1. GaAlAs2 [Cm]: PET-OMAD-S (machine-learned potential) compression modulus 65 GPa
2. Mo2W [Cmmm, No. 65]: PET-OMAD-S (machine-learned potential) formation energy per atom 0.0 eV atom⁻¹
3. AlFe2LaO6 [R32, No. 155]: MACE-MPA-0 (machine-learned potential) volume per atom 12 Å3/atom
4. N4NbO4Ta3 [Cm, No. 8], Mo substitutional on Ta (site 1 of 3), 1-in-12 replacement: r2SCAN+rVV10 (remark: doubtful: differences from other cells or methods may come from unequal k-meshes, smearings or other settings) maximum local spin moment 0.425 μB
5. GeSi [Cm, No. 8], B substitutional on Si (site 4 of 5), 1-in-15 replacement: rSCAN (remark: doubtful) computed widest gap in the density of states around EF 0.618 eV; vs observed: Si0.5Ge0.5 (alloy, amorphous): optical gap 1.43 eV (film, hydrogenated a-Si,Ge:H, about 50 at.% Ge, magnetron sputtered, Tauc plot)
6. Sr3ZrNb2O9 [P-3m1]: DFT (r2SCAN) formation energy per atom -3.2 eV atom⁻¹
7. Hf3S9SeZr2 [Cm, No. 8], two-dimensional crystal, layer number N = 1: rVV10 cleavage energy 0.4 J m-2
8. (001)-oriented MgO6Ta2 surface [P42/mnm, No. 136], 4.6 Å slab: DFT (PBE) electron affinity χ 5.9 eV
9. Ta9FeCoS6 [P-6]: DFT (PBE) (remark: doubtful) density of states within about 0.4 eV of the Fermi energy 0.521 states/eV per atom
10. W2MoO9 [P-3m1]: DFT (PBE) volume per atom 14 Å3/atom
11. TaC [P63/mmc], (11-20) surface, 7.4 Å film: DFT (PBE) density of states within about 0.2 eV of the Fermi energy 0.549 states/eV per atom
12. Mg3Cd [P63/mmc], (0001) surface, 5.1 Å film: DFT (PBE) γ_surf 0.6 J m-2
13. NaSb2Te4Tl [P-1, No. 2], neutral Tl antisite on the Te site (next to 2 Na, 3 Sb and 1 Tl), supercell of 32 atoms: DFT (PBEsol) computed gap between the highest occupied and lowest unoccupied levels 0.000 eV
14. InGaSbBi [R3m], neutral In vacancy, 28-atom cell: DFT (PBEsol) average outward breathing displacement of the defect's nearest neighbours -0.531 Å, maximum host-atom displacement 0.606 Å
15. CaIn2Si2 [P2, No. 3], Sb substitutional on Si (5-fold site), 1-in-12 replacement: DFT (PBEsol) density of states within about 0.4 eV of the Fermi energy 0.209 states/eV per atom
16. Mo3S8W [Imm2, No. 44], neutral vacant S site (site 2 of 4), vs. pure elements, 24 atoms/cell: PET-OMAD-S+D3(BJ) (machine-learned potential) defect formation enthalpy ΔHf 3.5 eV